| compound | symmetry | functional | incompressibility [GPa] |
|---|---|---|---|
| tetragonal LiRuP | No. 129 | DFT (PBEsol) | 87 |
| tetragonal Ti5Re8Cu | No. 123 | r2SCAN meta-GGA | 252 |
| cubic PaB12 | No. 225 | r2SCAN meta-GGA | 247 |
| tetragonal Hf2TiGeO8 | No. 82 | r2SCAN meta-GGA | 230 |
| monoclinic Ac2Ge2O7 | No. 14 | r2SCAN meta-GGA | 77 |
| YCu2Zn | P63/mmc | r2SCAN meta-GGA | 90 |
| orthorhombic Zn2Ga2O5 | No. 44 | r2SCAN meta-GGA | 87 |
| triclinic KNa4LiAlAs3 | No. 2 | r2SCAN meta-GGA | 23 |
| hexagonal Li4Cu3 | No. 191 | r2SCAN meta-GGA | 48 |
| Ag6SiO4(SO4) | I41/amd | r2SCAN+rVV10 | 94 |
| orthorhombic CaDyLuTa2WN6 | No. 20 | r2SCAN meta-GGA | 264 |
| trigonal AgScSe2 | No. 164 | r2SCAN meta-GGA | 69 |
| triclinic TlMg2SbO6 | No. 2 | r2SCAN+rVV10 | 132 |
| hexagonal Mg2Mo3O8 | No. 186 | r2SCAN meta-GGA | 180 |
| YBiCl6 | R3 | r2SCAN meta-GGA | 8 |
| cubic Sr16Ni13H48 | No. 225 | DFT (PBEsol) | 73 |
| ThPo7O16 | Fm-3m | r2SCAN meta-GGA | 185 |
| rhombohedral Cu2InO4 | No. 166 | r2SCAN meta-GGA | 171 |
| orthorhombic Na3SnBi2 | No. 63 | r2SCAN+rVV10 | 33 |
| orthorhombic Cs2Co3CuAs4 | No. 21 | r2SCAN meta-GGA | 39 |
| orthorhombic FePd15O16 | No. 69 | r2SCAN+U | 177 |
| monoclinic ordered Cs0.25Na0.75GaSb4 | No. 11 | r2SCAN+rVV10 | 27 |
| monoclinic Cu2InSeS2 | No. 9 | r2SCAN meta-GGA | 74 |
| monoclinic Tl5VO5 | No. 4 | r2SCAN+rVV10 | 25 |
| trigonal SrMn(CO3)2 | No. 163 | r2SCAN+U | 87 |
| orthorhombic MgGeN2 | No. 29 | r2SCAN+rVV10 | 166 |
| rhombohedral Ca2Mg2Zn15 | No. 166 | r2SCAN meta-GGA | 72 |
| monoclinic NaBiO2 | No. 15 | r2SCAN meta-GGA | 48 |
| triclinic Sc2Ti5O13 | No. 2 | r2SCAN meta-GGA | 191 |
| tetragonal KIn3Se4 | No. 97 | r2SCAN+rVV10 | 27 |
| hexagonal NaCu5S3 | No. 182 | r2SCAN+rVV10 | 59 |
| tetragonal ZrGe2O6 | No. 136 | r2SCAN meta-GGA | 232 |